Computed values

## HfOZr3 [Pm-3m]
HSE results
electronic DOS in a window of about ±0.4 eV centered on the Fermi energy: 0.561 states/eV per atom

## Hf2Se10Sn2Zr [P-1], neutral vacancy on the Sn sublattice (V_Sn), 30-atom supercell, referenced to the pure elements
HSE06+D3(BJ) results
remark: doubtful: it includes the strain energy of another functional's geometry
formation energy E_f: 4.43 eV

## V6Ga2C [I4/mmm], neutral Ga vacancy, 36-atom cell
r²SCAN results
remark: doubtful: the average over energy may be far from the value at the Fermi level itself, and can even change the other way
electronic DOS in a window of about ±0.4 eV centered on the Fermi energy: 0.726 states/eV per atom

## (010) FO3SeY surface [P2_1/m], t_film = 7.0 Å
r²SCAN results
valence band maximum below the vacuum level: 6.91 eV

## MoReS4, freestanding sheet
r²SCAN results
calculated largest energy gap near the Fermi level: 0.716 eV
calculated electronic gap between occupied and empty levels: 0.487 eV

## BaPt4Al6 [P-6m2], neutral Al-on-Pt antisite (9-fold site), 33-atom cell, from the pure elements
PET-MAD-S 1.6 (machine-learned potential) results
formation energy E_f: 2.94 eV

## (110) Hf4MoPd3 surface [P4/mmm], t_film = 11.5 Å
SOGGA results
electronic DOS in a window of about ±0.2 eV centered on the Fermi energy: 1.005 states/eV per atom

## IrLa4Ru [Cmmm]
OFR2 results
calculated Eg: 0.00 eV